{"formula": "Ti3InN", "sg": "R-3m", "case": "Cd substituting for Ti, 1 in 21", "xc": "DFT (r2SCAN)", "length of lattice vector a [Å]": 6.010, "lattice parameter c [Å]": 7.293, "doped-site bond distance d_avg, averaged over the 2 nearest neighbours [Å]": 2.355, "ΔV/V (per-atom volumes) [%]": 1.421}
{"formula": "ordered In₀.₆₂₅Ga₀.₃₇₅Te", "sg": "#139", "case": "neutral vacant gallium site (site 2 of 2), 32-atom cell, μi = μi(pure element)", "xc": "r²SCAN+SOC", "remark": "doubtful: it includes the strain energy of another functional's geometry", "E_f [eV]": -0.05}